When β-NaFeO2-type MgSnN2 (300 K) is calculated with DFT (r2SCAN), the third- to second-order force ratio F3/F2 in percent at classical thermal displacements is 15, the Γ_4ph as a percentage of Γ_total for heat-carrying phonons is 3 and the percentage of κ_lat carried by phonon coherences is 0.00.

We ran r2SCAN+U on SrCaVF6 (P-31c) (at 300 K) and found that its third- to second-order force ratio F3/F2 in percent at classical thermal displacements is 23, its Γ_4ph as a percentage of Γ_total for heat-carrying phonons is 11 and its percentage of κ_lat carried by phonon coherences is 16.

When Ag1 F6 Ir1 Mg1 (P-31c, No. 163) (300 K) is calculated with DFT (r2SCAN), the third- to second-order force ratio F3/F2 in percent at classical thermal displacements is 19, the Γ_4ph as a percentage of Γ_total for heat-carrying phonons is 15 and the percentage of κ_lat carried by phonon coherences is 13.

When TiAl3-type Pd3In (I4/mmm, No. 139) (600 K) is calculated with DFT (r2SCAN), the third- to second-order force ratio F3/F2 in percent at classical thermal displacements is 29, the Γ_4ph as a percentage of Γ_total for heat-carrying phonons is 19 and the percentage of κ_lat carried by phonon coherences is 11.

When Gd3NiAlS7 (P63) (at 600 K) is calculated with DFT (r2SCAN), the third- to second-order force ratio F3/F2 in percent at classical thermal displacements is 24, the Γ_4ph as a percentage of Γ_total for heat-carrying phonons is 9 and the percentage of κ_lat carried by phonon coherences is 25.

We ran r2SCAN+rVV10 on α-MnTe (300 K) and found that its third- to second-order force ratio F3/F2 in percent at classical thermal displacements is 23, its Γ_4ph as a percentage of Γ_total for heat-carrying phonons is 14 and its percentage of κ_lat carried by phonon coherences is 8.

We ran DFT (r2SCAN) on LiEuP4O12 (C2/c) (at 600 K) and found that its third- to second-order force ratio F3/F2 in percent at classical thermal displacements is 18, its Γ_4ph as a percentage of Γ_total for heat-carrying phonons is 24 and its percentage of κ_lat carried by phonon coherences is 34.

When SrTiN2 (P4/nmm) (at 600 K) is calculated with DFT (r2SCAN), the third- to second-order force ratio F3/F2 in percent at classical thermal displacements is 19, the Γ_4ph as a percentage of Γ_total for heat-carrying phonons is 12 and the percentage of κ_lat carried by phonon coherences is 7.

When Cu1 Ge1 La3 S7 (P63, No. 173) (300 K) is calculated with DFT (r2SCAN), the third- to second-order force ratio F3/F2 in percent at classical thermal displacements is 18, the Γ_4ph as a percentage of Γ_total for heat-carrying phonons is 4 and the percentage of κ_lat carried by phonon coherences is 6.

We ran r2SCAN+U on F6 Mg1 Mn2 (R-3, No. 148) (300 K) and found that its third- to second-order force ratio F3/F2 in percent at classical thermal displacements is 24, its Γ_4ph as a percentage of Γ_total for heat-carrying phonons is 15 and its percentage of κ_lat carried by phonon coherences is 13.

When Mg1 N2 Zr1 (Pnma, No. 62) (600 K) is calculated with DFT (r2SCAN), the third- to second-order force ratio F3/F2 in percent at classical thermal displacements is 19, the Γ_4ph as a percentage of Γ_total for heat-carrying phonons is 6 and the percentage of κ_lat carried by phonon coherences is 5.

When ordered Hf0.5Zr0.5GeO4 (I-4m2, No. 119) (600 K) is calculated with DFT (r2SCAN), the third- to second-order force ratio F3/F2 in percent at classical thermal displacements is 18, the Γ_4ph as a percentage of Γ_total for heat-carrying phonons is 8 and the percentage of κ_lat carried by phonon coherences is 11.

When ordered AgIn0.5Al0.5Se2 (I-4, No. 82) (300 K) is calculated with r2SCAN+rVV10, the third- to second-order force ratio F3/F2 in percent at classical thermal displacements is 22, the Γ_4ph as a percentage of Γ_total for heat-carrying phonons is 38 and the percentage of κ_lat carried by phonon coherences is 24.

When Ge4 Sc5 (Pnma, No. 62) (600 K) is calculated with DFT (r2SCAN), the third- to second-order force ratio F3/F2 in percent at classical thermal displacements is 24, the Γ_4ph as a percentage of Γ_total for heat-carrying phonons is 11 and the percentage of κ_lat carried by phonon coherences is 27.

When As1 F1 Mg1 Sr1 (P4/nmm, No. 129) (600 K) is calculated with DFT (r2SCAN), the third- to second-order force ratio F3/F2 in percent at classical thermal displacements is 27, the Γ_4ph as a percentage of Γ_total for heat-carrying phonons is 15 and the percentage of κ_lat carried by phonon coherences is 7.

When olivine-type Mn2SnSe4 (300 K) is calculated with r2SCAN+rVV10, the third- to second-order force ratio F3/F2 in percent at classical thermal displacements is 20, the Γ_4ph as a percentage of Γ_total for heat-carrying phonons is 10 and the percentage of κ_lat carried by phonon coherences is 18.